First-principles data

Formula & Space group & Theory & Density [g/cm³] & Energy above the convex hull of competing phases [meV per atom] & Crystal binding energy relative to isolated atoms [eV/atom] \\
\hline
HfGeTe3 & Pnma & r2SCAN+rVV10 & 6.64 & 39 & 4.22 \\